PET-OMat-S (machine-learned potential) run on Rh4ZrY3 (space group P4/mmm, tetragonal), neutral yttrium-site vacancy (V_Y) (14-fold site), 32-atom host supercell, chemical potentials taken from the elemental phases finished: energy of formation = 2.88 eV
r2SCAN+SOC run on Al2Pt9Mg (space group P4/mmm, tetragonal), neutral platinum-site vacancy (V_Pt) (site 1 of 4), 48-atom host supercell, chemical potentials taken from the elemental phases (remark: doubtful: it includes the strain energy of another functional's geometry) finished: energy of formation = 1.89 eV
r²SCAN run on MgRb2CsBr5 (space group Immm, orthorhombic), neutral rubidium on the cesium site (Rb_Cs), 36-atom host supercell, chemical potentials taken from the elemental phases finished: energy of formation = 0.26 eV
r2SCAN+D3(BJ) run on Pt4IrSc5 (space group P4/mmm, tetragonal), neutral platinum-site vacancy (V_Pt) (14-fold site), 40-atom host supercell, chemical potentials taken from the elemental phases finished: energy of formation = 2.60 eV
r2SCAN+D3(BJ) run on MoTa4S3Se7 (space group R3m, rhombohedral), neutral sulfur-site vacancy (V_S) (site 3 of 3), 45-atom host supercell, chemical potentials taken from the elemental phases finished: energy of formation = 3.26 eV
GGA-PBEsol run on TlNaS3 (space group Cm, monoclinic), neutral sodium on the thallium site (Na_Tl), 30-atom host supercell, chemical potentials taken from the elemental phases finished: energy of formation = -1.17 eV
GGA-PBEsol run on Ga2Ba3Si2 (space group Immm, orthorhombic), neutral silicon-site vacancy (V_Si), 35-atom host supercell, chemical potentials taken from the elemental phases finished: energy of formation = 1.78 eV
HSE run on Rh4YSi2 (space group P4_2/mnm, tetragonal), neutral rhodium on the silicon site (Rh_Si), 28-atom host supercell, chemical potentials taken from the elemental phases (remark: doubtful: it includes the strain energy of another functional's geometry) finished: energy of formation = 2.96 eV
vdW-DF2 run on Ti2Ni3Cu (space group P-3m1), neutral Cu vacancy, 36-atom cell, from the pure elements (remark: doubtful: it includes the strain energy of another functional's geometry) finished: energy of formation = 1.02 eV
MACE-MPA-0 (machine-learned potential) run on Pt2NbMg (space group P4/mmm, tetragonal), neutral hydrogen at an interstitial site (H_i), 32-atom host supercell, chemical potentials taken from the elemental phases finished: energy of formation = 0.14 eV
r²SCAN run on AlInLa (space group Pnma, orthorhombic), neutral aluminum-site vacancy (V_Al), 24-atom host supercell, chemical potentials taken from the elemental phases finished: energy of formation = 1.22 eV
PET-OMat-S (machine-learned potential) run on FeMnSi (space group P3m1, trigonal), neutral manganese on the iron site (Mn_Fe) (next to 2 Mn and 6 Si), 36-atom host supercell, chemical potentials taken from the elemental phases (remark: not the ground state) finished: energy of formation = 0.04 eV
SevenNet-0 (machine-learned potential) run on Zn2MgO3 (space group P-3m1, trigonal), neutral magnesium-site vacancy (V_Mg), 48-atom host supercell, chemical potentials taken from the elemental phases finished: energy of formation = 6.52 eV
PET-OMat-S (machine-learned potential) run on BaBiSe3 (space group P-1), neutral Se-on-Bi antisite, 30-atom cell, from the pure elements finished: energy of formation = 1.59 eV
HSE run on Ti4La3LiO12 (space group Cm, monoclinic), neutral oxygen-site vacancy (V_O) (site 8 of 8), 40-atom host supercell, chemical potentials taken from the elemental phases (remark: doubtful: it includes the strain energy of another functional's geometry) finished: energy of formation = 6.43 eV
vdW-DF2 run on SnGeTe2 (space group C2, monoclinic), neutral tin-site vacancy (V_Sn) (site 3 of 3), 36-atom host supercell, chemical potentials taken from the elemental phases (remark: doubtful: it includes the strain energy of another functional's geometry) finished: energy of formation = 0.43 eV
r²SCAN run on Ga2BP3 (space group P3m1, trigonal), neutral boron-site vacancy (V_B) (site 1 of 2), 48-atom host supercell, chemical potentials taken from the elemental phases (remark: doubtful) finished: energy of formation = 1.99 eV
SevenNet-l3i5 (machine-learned potential) run on GaAg3Te4 (space group I-42m, tetragonal), neutral tellurium-site vacancy (V_Te), 32-atom host supercell, chemical potentials taken from the elemental phases finished: energy of formation = 0.29 eV
r²SCAN run on Rb2MgCdF6 (space group P4/mmm), neutral Rb vacancy, 40-atom cell, from the pure elements finished: energy of formation = 6.83 eV
r2SCAN+D4 run on Cu4Au8Ba (space group C2/m, monoclinic), neutral gold on the copper site (Au_Cu), 26-atom host supercell, chemical potentials taken from the elemental phases finished: energy of formation = -0.02 eV
r²SCAN run on VMgGe (space group P4/nmm, tetragonal), neutral native germanium interstitial (Ge_i), 24-atom host supercell, chemical potentials taken from the elemental phases finished: energy of formation = 2.62 eV
r²SCAN run on Pt5Se9Te (space group P3m1), neutral Se vacancy (site 2 of 9), 60-atom cell, from the pure elements (remark: doubtful: it includes the strain energy of another functional's geometry) finished: energy of formation = 1.86 eV
r²SCAN run on MoBaSbO6 (space group P312, trigonal), neutral native antimony interstitial (Sb_i), 27-atom host supercell, chemical potentials taken from the elemental phases (remark: doubtful: the cell, or its vacuum, may be too small for this result) finished: energy of formation = 4.86 eV
r²SCAN run on SnAgNb4C2 (space group P-6m2, hexagonal), neutral silver-site vacancy (V_Ag), 32-atom host supercell, chemical potentials taken from the elemental phases finished: energy of formation = 1.67 eV
GGA-PBEsol run on InPd6Hf (space group P4/mmm, tetragonal), neutral indium on the palladium site (In_Pd) (next to 4 In and 8 Pd), 32-atom host supercell, chemical potentials taken from the elemental phases finished: energy of formation = -0.11 eV
MACE-MPA-0 (machine-learned potential) run on CuI2O6 (space group P2_1/m, monoclinic), neutral oxygen-site vacancy (V_O) (site 3 of 4), 36-atom host supercell, chemical potentials taken from the elemental phases (remark: doubtful: it includes the strain energy of another functional's geometry) finished: energy of formation = 1.70 eV
r²SCAN run on NiPd2Te6 (space group P-31m, trigonal), neutral tellurium-site vacancy (V_Te), 27-atom host supercell, chemical potentials taken from the elemental phases finished: energy of formation = 1.20 eV
r²SCAN run on Ba2Au2SnAs (space group P-6m2), neutral Au vacancy (next to 3 As), 24-atom cell, from the pure elements finished: energy of formation = 0.93 eV
GGA-PBEsol run on ZnInGeN3 (space group P21), neutral Zn-on-Ge antisite, 36-atom cell, from the pure elements (remark: doubtful) finished: energy of formation = 3.55 eV
SevenNet-0 (machine-learned potential) run on Zn8RhSc3 (space group Cm, monoclinic), neutral scandium-site vacancy (V_Sc) (next to 3 Rh, 1 Sc and 12 Zn), 36-atom host supercell, chemical potentials taken from the elemental phases finished: energy of formation = 2.45 eV
DFT-LDA run on HfPd4Te5Se5 (space group P3m1), neutral Se vacancy (site 1 of 5), 45-atom cell, from the pure elements (remark: doubtful: it includes the strain energy of another functional's geometry) finished: energy of formation = 1.61 eV
GGA-PBEsol run on Hf3NbTi2C6 (space group C2/m), neutral Nb-on-Hf antisite (site 1 of 2), 24-atom cell, from the pure elements finished: energy of formation = 0.57 eV